DFT results

SrLiPO₄ (P31c) was studied in DFT (r2SCAN), where its shear modulus equals 41 GPa and its Young's modulus equals 104 GPa.
Within DFT (r2SCAN), the (211) face of Ru₂ZrSc (Fm3̄m) is found to have a work function of 3.6 eV.
CuGdO₂ (R3̄m) was studied in hybrid DFT (HSE06), where its calculated band gap equals 3.9 eV.
antiperovskite Sr₃SbN (temperature: 600, bands: hse06, carriers: holes, doping: 19) was studied in phonons at Γ and the response to a field (r²SCAN+rVV10), where its static permittivity, as AMSET was given it equals 27.4 and its polar phonon's effective energy equals 32 meV.
NiMg₁₅O₁₆ (P4/mmm) was studied in r²SCAN+U, where its free path beyond which half of the heat is carried at 300 K by the Boltzmann equation in r2SCAN+U equals 206.9 nm, its share of the heat-carrying phonons' scattering that is by four-phonon collisions at 300 K by the Boltzmann equation in r2SCAN+U equals 4.6 % and its rise in the lattice thermal conductivity in r2SCAN+U at 300 K with one isotope of each element equals 5.9 %.
Within hybrid DFT (HSE06), Tm₉Ca₄H₄O₈F₁₅ (P6₃mc) (remark: 4f levels left out) is found to have a calculated least direct gap of 3.77 eV.
TiZr₇Zn₈N₁₆ (Pm) was studied in DFT (r2SCAN), where its net magnetic moment equals 0.0 μB per atom.
Within DFT (r2SCAN), CuSbTe2 (R-3m) is found to have a net magnetic moment of 0.0 μB per atom.
Within DFT (r2SCAN), the (0001) face of Al₃Tc₃Hf₂Sc₄ (P3̄m1) is found to have a surface energy of 1.8 J/m².
Cu2PdO4 (I41/a) was studied in r²SCAN+U (remark: the magnetic order is undecided), where its largest atomic moment equals 0.14 μB, its magnetisation equals 0.04 T and its size of the spin polarisation at Fermi level equals 79 %.
Within r²SCAN with spin-orbit coupling, InIrAs (F4̄3m) is found to have a mean spin splitting at the Fermi level in r2SCAN of 243 meV.
CdGe₂Se₂ (P3̄m1) was studied in hybrid DFT (HSE06), where its formation energy equals -0.3 eV per atom.
Within TASK, Sn₆CaSr₂N₆ (R3̄) is found to have a calculated excess of the least direct gap over the band gap in TASK of 0.18 eV.
wurtzite GaN (P63mc) (temperature: 300) was studied in Boltzmann equation in the hybrid HSE06, where its mean lattice thermal conductivity at 300 K by the Boltzmann equation in HSE06 equals 235.80 W/(m K), its lattice thermal conductivity in its worst direction at 300 K by the Boltzmann equation in HSE06 equals 232.57 W/(m K), its ratio of the best direction's lattice thermal conductivity to the worst's at 300 K by the Boltzmann equation in HSE06 equals 1.02, its mean width of the phonons, as a share of their frequency, at 300 K by the Boltzmann equation in HSE06 equals 0.20 % and its share of the lattice thermal conductivity that is tunnelling between modes at 300 K by the Boltzmann equation in HSE06 equals 0.00 %. When it is measured, the thermal conductivity is 2 W/(cm K) (wurtzite).
Within an independent-particle absorption spectrum (r²SCAN, shifted to HSE06's gap), SnZnO₂ (Pbca) is found to have a calculated height of the onset of absorption above the band gap of 0.02 eV, a birefringence at 589 nm of 0.027 and a refractive index at 589 nm of 2.26.
SnIn₄ZnN₆ (P2₁) was studied in r²SCAN+rVV10, where its formation energy equals -0.1 eV per atom.
Within DFT (r2SCAN), Cs2Se2S (Pmc21) is found to have a volume of 40 Å³ per atom.
SnIn₂CdP₄ (I4̄) was studied in DD-r²SCANH with spin-orbit coupling, where its excess of the least direct gap over the band gap by DD-r2SCANH equals 0.00 eV.
The (10-10) surface of Mg2TiO3 (P63/mmc) was studied in DFT (r2SCAN), where its surface energy equals 1.6 J/m².
Within hybrid DFT (HSE06), CoAl₅B₆O₁₈ (P321) is found to have a free path beyond which half of the heat is carried at 300 K by the Boltzmann equation in HSE06 of 47.7 nm, a mean lattice thermal conductivity with one isotope of each element at 300 K by the Boltzmann equation in HSE06 of 32.41 W/(m K) and a share of the heat-carrying phonons' scattering that is by four-phonon collisions at 300 K by the Boltzmann equation in HSE06 of 2.1 %.
Within DFT (r2SCAN), Tc₂ThSiC (Cmcm) is found to have a net magnetic moment of 0.0 μB per atom.
WGa₂MgO₄Se₂ (P3m1) was studied in r²SCAN+rVV10, where its bulk modulus equals 70 GPa.
Rh₃GaO₆ (Pc) (temperature: 900, bands: hse06, carriers: electrons, doping: 19) was studied in phonons at Γ and the response to a field (r²SCAN), where its static permittivity, as AMSET was given it equals 14.2 and its polar phonon's effective energy equals 54 meV.
BiLa₂Rb₄SbF₁₆ (P1) was studied in DFT-PBEsol, where its net magnetic moment equals 0.0 μB per atom.
Within DFT (r2SCAN), the (110) surface of NiAlGe (F-43m) (no spin) is found to have a surface energy of 1.5 J/m².
InNaTe₂ (I4̄2d) was studied in r²SCAN+rVV10, where its shear modulus equals 5 GPa and its Young's modulus equals 14 GPa.
The (112) surface of Ta2WSi6 (I4/mmm) was studied in r²SCAN+rVV10, where its surface energy equals 2.8 J/m².
Within the Bethe-Salpeter equation (on r²SCAN's bands), V₂PdZn₂O₈ (P1̄) is found to have a binding energy of the lowest singlet exciton by the Bethe-Salpeter equation of 1.108 eV, a separation of the lowest singlet from the first that isn't dark of 754 meV and a height of the lowest singlet exciton above the lowest triplet of 470.7 meV.
epsilon-SnCu₃ (Pmmn) was studied in phonons alone in r²SCAN, at 300 K, where its mean free path of electrons at 300 K in r2SCAN equals 16.5 nm.
Within DFT-PBEsol, Pb3Sn (P63/m) (remark: relaxed again into space group P6_3/mmc) is found to have a logarithmic mean energy of the phonons that couple of 5.2 meV, a London penetration depth without defects of 36 nm, a coherence length without defects of 111 nm, a spread of the superconducting gap over the Fermi surface of 37 % and a product of λ and the phonons' mean square energy of 51 meV².
Within DFT (r2SCAN), GaMgBaNaSe₄ (I4̄) is found to have a volume of 27 Å³ per atom.
Within r²SCAN+rVV10, Ba₃P (R3̄m) is found to have a volume of 54 Å³ per atom.